compound, space group, theory, interionic electron-transfer cost normalised to the hopping-induced spread of the orbitals, cRPA U/W ratio of the frontier d bands, constrained-RPA on-site interaction U for the frontier d manifold [eV]
CuCaF₄, "I4/mcm, #140", constrained RPA (on PBEsol's bands without spin), 17.32, 14.03, 5.9
CuZnO2, P42/mmc, constrained RPA (on r2SCAN's bands without spin), 2.45, 2.45, 3.1
Zn-kapellasite (Cu₃ZnO₆H₆Cl₂), -, constrained RPA (on PBEsol's bands without spin), 4.24, 3.85, 3.1
WCuO₃F₂, "P2₁/m, #11", constrained RPA (on r2SCAN's bands without spin), 9.02, 6.78, 3.7